Crystal & Theory & Remark & Result \\
\hline
LiZnN(110) [F-43m]/Al2O3(01-12) [R-3c] junction & r²SCAN+rVV10 & - & work of separation 1.95 J/m²; shortest distance across 1.82 Å; interface dipole -1.12 eV \\
In(110) [I4/mmm]/Zr2Ni(211) [I4/mcm] junction & r²SCAN+rVV10 & - & work of separation 2.94 J/m²; shortest distance across 2.60 Å; contact potential 0.00221 eV \\
AuSn4(001) [Ccce]/Sb2Te3(0001) [R-3m] junction & r²SCAN+rVV10 & this method failed a lab check: work of separation & work of separation 0.394 J/m² \\
Na(100) [Im-3m]/Sb(01-15) [R-3m] junction, lattice match 4 & r²SCAN+rVV10 & - & work of separation 0.735 J/m²; shortest distance across 3.03 Å; contact potential -1.47 eV \\
Dy(10-11) [P63/mmc]/AgAlSe2(101) [I-42d] junction & r²SCAN+rVV10 & this method failed a lab check: work of separation & work of separation 2.33 J/m² \\
PbSe(100) [Fm-3m]/LiF(100) [Fm-3m] junction & r²SCAN+rVV10 & - & work of separation 0.293 J/m²; shortest distance across 3.09 Å; interface dipole 0.395 eV \\
NiSi2(111) [Fm-3m]/CaF2(111) [Fm-3m] junction & r²SCAN+rVV10 & this method failed a lab check: work of separation & work of separation 0.305 J/m² \\
Pm-3m CsCl(110) on Cmc21 BaMgF4(010), fit 2 & r²SCAN+rVV10 & - & work of separation 0.378 J/m²; shortest distance across 2.92 Å; interface dipole -0.859 eV \\
Ta(110) [Im-3m]/YOF(0001) [R-3m] junction & r²SCAN+rVV10 & this method failed a lab check: work of separation & work of separation 0.603 J/m² \\
PdSe2(001) [Pbca]/SrTiO3(110) [Pm-3m] junction & r²SCAN+rVV10 & - & work of separation 0.385 J/m²; shortest distance across 2.96 Å; interface dipole -0.328 eV \\
YPt2(110) [Fd-3m]/Cu(110) [Fm-3m] junction, lattice match 2 & r²SCAN+rVV10 & - & work of separation 3.20 J/m²; shortest distance across 2.42 Å; contact potential -0.0811 eV \\
CuSe2(001) [Pnnm]/HfTe5(021) [Cmcm] junction & r²SCAN+rVV10 & - & work of separation 0.281 J/m²; shortest distance across 2.70 Å; contact potential 0.652 eV \\